DFT results

Formula; Space group; System; Method; Remark; Result
KSr₂O₆I; R-3; -0.75% biaxial strain in the (11-20) plane; r2SCAN+D3(BJ); -; calculated smallest direct gap 3.984 eV
Hg₃ZnS₃Te; Pm; on the lattice of Cd3ZnS3Te; r2SCAN; doubtful: the gap is so narrow that the bands may be crossed or inverted; calculated smallest direct gap 0.072 eV
RbBa₂TaO₅ (rubidium barium tantalum oxide); Immm; -1.6% biaxial strain in the (010) plane; evGW0@PBEsol; -; calculated smallest direct gap 5.065 eV
Zn2TiSnO6; R3; -; N12; -; calculated smallest direct gap 2.922 eV
KAgZrF6; P312; at 20 GPa; HSE12+SOC; -; calculated smallest direct gap 5.154 eV
Ba₂HfSe₄ (barium hafnium selenide); I4/mmm; -; HSE06; -; calculated smallest direct gap 1.373 eV
SrGe₄Se₂S₃; Immm; -; HSE06; -; calculated smallest direct gap 1.036 eV
NaLaSe₂ (sodium lanthanum selenide); P-3m1; -; evGW@r2SCAN; -; calculated smallest direct gap 4.252 eV
Li₂GeSe₂Te; Imm2; +3% biaxial strain in the (001) plane; PBEsol; -; calculated smallest direct gap 0.859 eV
CO₂; C2; -3% biaxial strain in the (001) plane, other dimensions held; MVS; -; calculated smallest direct gap 9.181 eV
CaZrO3; R-3c; on the lattice of SrZrO3; HSE06; -; calculated smallest direct gap 5.245 eV
anti-K2NiF4-type Ca₄As₂O; -; -; HSE06; -; calculated smallest direct gap 2.209 eV
Cs3KAu2AsP; Pm; +1% biaxial strain in the (001) plane; r2SCAN+SOC; -; calculated smallest direct gap 1.103 eV
Be₂Zn₃Se₄Te; R3m; -3% biaxial strain in the (11-20) plane; HSE06; -; "calculated smallest direct gap 2.561 eV; energy relative to the unstrained cell 16.71 meV/atom; mean in-plane stress, positive in tension -4.177 GPa"
Mg₄S₂SeTe; Cm; -; MS0; -; calculated smallest direct gap 1.541 eV
Al₃As₂Sb; Imm2; +4.5% biaxial strain in the (010) plane, other dimensions held; M08-HX; -; calculated smallest direct gap 3.732 eV